Computed values

| formula | space group | case | functional | remark | result | expt. |
|---|---|---|---|---|---|---|
| Hf3Nb3Pt2 | Pmm2 | -4.5% uniaxial strain along [010], other dimensions held | hybrid DFT (HSE06) | - | electronic DOS in a window of about ±0.2 eV centered on the Fermi energy 0.386 states/eV per atom; strain energy 44.29 meV per atom; longitudinal stress in uniaxial tension (+) or compression (−) -18.35 GPa | - |
| C2H8ClN5O | P-1 | -4.5% strain along the [001] axis, no transverse cell relaxation | optB86b-vdW | doubtful | hole effective mass (harmonic mean over directions) 3.902 m0 | - |
| tetragonal silver gallium disulfide | - | under biaxial strain of +1.6% in the (100) plane, other dimensions fixed | evGW0@r²SCAN | - | theoretical E_g 2.3 eV | unstrained AgGaS2 (chalcopyrite, I-42d): band gap 2.69 eV (300 K, direct) |
| Sc2RhCoGa4 | Amm2 | - | MACE-MPA-0 (machine-learned potential) | - | bulk modulus 111 GPa | - |
| Fe4RuTi5 | P4/mmm | +1.6% [110] uniaxial strain | DFT-LDA | - | electronic DOS in a window of about ±0.2 eV centered on the Fermi energy 0.373 states/eV per atom | - |
| Pt6CrY | P4/mmm | - | PBEsol+DMFT | - | largest lasting magnetic moment of any d shell in the paramagnetic regime 3.602 μB; largest instantaneous d-shell moment m_inst 3.829 μB | - |
| In3Ag2Co2Sb3 | P3m1 | - | HSEsol | - | theoretical E_g 0.0 eV | - |
| C22H12S2 | P21 | - | DFT-LDA | - | theoretical min. direct gap 1.397 eV | - |